DFT results

When Sc_Zr (14-fold site) in tetragonal Zr₃Pt₅ intermetallic (space group P4/mmm) (1 in 12) is calculated with r2SCAN+rVV10 (remark: doubtful), the substitution energy is -0.1 eV.
When Sn_Cr (next to 4 Cr and 4 Ti) in cubic TiCr₂Mn intermetallic (space group F-43m) (1 in 16) is calculated with GGA-PBEsol, the substitution energy is 1.0 eV.
When Se_P in monoclinic Ba1 Ga1 O8 P2 (space group C2/m) (1 in 8) is calculated with GGA-PBEsol, the substitution energy is 4.5 eV.
We ran MACE-MPA-0 (machine-learned potential) on Cd_Mg in rhombohedral Mg₂Fe₃Sn intermetallic (space group R-3m) (1 in 8) and found that its substitution energy is 0.5 eV.